Simulation summary

1. α-calcium fluoride, ruthenium dopant on a calcium site (Ru_Ca): DD-RSH-CAM (remark: this charge state isn't settled) shortest Ru–F separation, defect charge +4 1.86 Å, Ru off-site displacement, q = +4 0.02 Å, shortest Ru–F separation, defect charge +3 1.94 Å, Ru off-site displacement, q = +3 0.00 Å, shortest Ru–F separation, defect charge +2 2.01 Å, Ru off-site displacement, q = +2 0.00 Å
2. rutile magnesium fluoride, ruthenium dopant on a magnesium site (Ru_Mg): DFT-HSE06 (remark: this charge state isn't settled) shortest Ru–F separation, defect charge -1 2.22 Å, Ru off-site displacement, q = -1 0.00 Å
3. alpha-aluminum fluoride (R-3c), interstitial ruthenium (Ru_i): DD-RSH-CAM shortest Ru–F separation, defect charge +2 2.01 Å, shortest Ru–F separation, defect charge +1 2.27 Å, shortest Ru–F separation, defect charge -1 2.06 Å, shortest Ru–F separation, defect charge -2 2.02 Å, shortest Ru–F separation, defect charge -4 2.12 Å